DFT results

Within LDA, HfCo3B in Pm-3m, cubic is found to have a bulk modulus of 256 GPa.